Formula	Space group	Theory	Result
HfSi2GeO8	Cmm2	PET-OMat-S (machine-learned potential)	Voigt–Reuss–Hill shear modulus 137.1 GPa; Young's modulus (Voigt–Reuss–Hill average) 342.2 GPa; polycrystalline Poisson's ratio ν (Hill average) 0.248; polycrystalline longitudinal sound velocity 8.077 km s⁻¹; transverse sound velocity vt of the polycrystalline aggregate 4.675 km s⁻¹; Debye temperature from elastic constants 726.8 K
Zr2TaN3	Immm	MACE-MPA-0 (machine-learned potential)	Voigt–Reuss–Hill shear modulus 86.67 GPa; Young's modulus (Voigt–Reuss–Hill average) 236.2 GPa; polycrystalline Poisson's ratio ν (Hill average) 0.362; polycrystalline longitudinal sound velocity 6.484 km s⁻¹; transverse sound velocity vt of the polycrystalline aggregate 3.011 km s⁻¹; Debye temperature from elastic constants 444.3 K
SrIrF6	R-3	SevenNet-l3i5 (machine-learned potential)	Voigt–Reuss–Hill shear modulus 10.78 GPa; Young's modulus (Voigt–Reuss–Hill average) 24.48 GPa; C11 25.15 GPa; C12 -4.53 GPa; C13 9.64 GPa; C33 29.36 GPa
LaPtGe3	I4mm	PET-OMat-S (machine-learned potential)	Voigt–Reuss–Hill shear modulus 37.08 GPa; Young's modulus (Voigt–Reuss–Hill average) 97.93 GPa; C11 146.2 GPa; C12 67.24 GPa; C13 62.82 GPa; C33 141.3 GPa